* α-quartz SiO₂ (101̄0) slab, vicinal silanol coverage 7.6 nm⁻², etch step (*O)SiF3 + H2O(g) → *OH + SiF3(OH)(g) (H2O breaking the last Si-O back bond; once the site has reacted with 2 HF), computational cell spanning 1.31 nm² in the surface plane: rev-vdW-DF2//r2SCAN+rVV10 (remark: not checked against measurements) initial-state adsorption energy Ead (negative for binding) -0.69 eV, ΔE (separated reactants → separated products) 0.04 eV, overall reaction energy at the best site identified (reactants and products both separated) 0.00 eV, energy of reaction from infinitely separated reactants to surface-bound products prior to desorption -0.67 eV, energy required to desorb the volatile reaction product 0.72 eV
* silicon (100) surface in the 2×1 reconstruction with one hydrogen atom at each end of every dimer, etch step (*Si)2(*SiH)Si(NH2) + HCl(g) → (*Si)2SiCl(NH2) + *SiH2 (HCl breaking the Si-Si dimer bond), computational cell spanning 1.18 nm² in the surface plane: HSE06-D3(BJ)//r2SCAN+rVV10 (remark: not checked against measurements; a proton is already shared or passed in the adsorbed state) initial-state adsorption energy Ead (negative for binding) -0.68 eV
* otherwise chlorine-covered germanium (001)-(2×1) surface, reaction GeCl2(g) → GeCl2* (addition to dangling bonds; the Ge atom bridges the two sites) at the two atoms of one dimer (bare Ge and bare Ge), cell cross-section 2.56 nm² parallel to the surface: HSE06-D3(BJ)//r2SCAN+rVV10 (remark: not checked against measurements; one of the step's bonds has already formed) pre-reaction adsorption energy, negative when bound -0.78 eV